First-principles data

DFT-PBEsol predicts that the band of the O-H stretch of hydrogen-bonded OH bonded to Si (one mode per cell) at the reacting site after the step O-HfBr3* + NH3 → O-HfBr2(NH2)* + HBr (earlier: HfBr4 binds at O-H and loses Br as HBr) on OH-terminated α-cristobalite SiO2(101) with 4.9 single Si-OH groups per nm² (in-plane cell area of 1.6 nm²) (remark: not checked against measurements; another conformer than in r2SCAN+rVV10; the product may have lower forms) has an integrated IR absorption intensity per cell, polarised along the surface normal of 420 km/mol.